First-principles data

We ran r2SCAN+rVV10 on the (110) surface of CuAu-ordered AlInAs2 and found that its surface energy γ is 1.1 J/m2.